Simulation summary

When Sn24NiGe7Te32 (R3m, #160) is calculated with r2SCAN+rVV10, the calculated density is 6.27 g/cm3, the energy relative to competing phases is 39 meV per atom, the atomisation energy per atom is 3.27 eV per atom and the total density of states (TDOS) at E_F is 0.05 per eV per atom.

We ran r²SCAN on the (10-14) LN-type zinc metatitanate surface and found that its specific surface energy is 1.26 J m-2.